elemental iron (P6/mmm, No. 191), (11-20) surface plane, 7.6 Å film by PBEsol (remark: doubtful) → electron work function 4.94 eV [expt.: Fe (Im-3m): work function = 4.5 eV (approximate value)]
Rh3Cu7 intermetallic (C2/m, No. 12), (110) surface plane, 7.0 Å film by PBEsol → electron work function 4.84 eV
CaIn2Bi2 intermetallic (P6_3/mmc, No. 194), (10-10) surface plane, 8.0 Å film by r2SCAN → electron work function 3.97 eV
Mg3Rh2Cu intermetallic (P4/mmm, No. 123), (101) surface plane, 11.9 Å film by PBEsol → electron work function 3.64 eV